1. Ba4MgAg [P4/mmm]: r2SCAN Im ε<sub>inter</sub> at ħω = 0.5 eV 31, Im ε<sub>inter</sub> at ħω = 0.75 eV 26, Im ε<sub>inter</sub> at ħω = 1 eV 28, Im ε<sub>inter</sub> at ħω = 1.25 eV 24, Im ε<sub>inter</sub> at ħω = 1.5 eV 14, Im ε<sub>inter</sub> at ħω = 2 eV 7.1
2. orthorhombic Nb<sub>4</sub>Cr<sub>3</sub>Ru [Pmmm]: r2SCAN Im ε<sub>inter</sub> at ħω = 0.5 eV 51, Im ε<sub>inter</sub> at ħω = 0.75 eV 32, Im ε<sub>inter</sub> at ħω = 1 eV 27, Im ε<sub>inter</sub> at ħω = 1.25 eV 31, Im ε<sub>inter</sub> at ħω = 1.5 eV 31, Im ε<sub>inter</sub> at ħω = 2 eV 33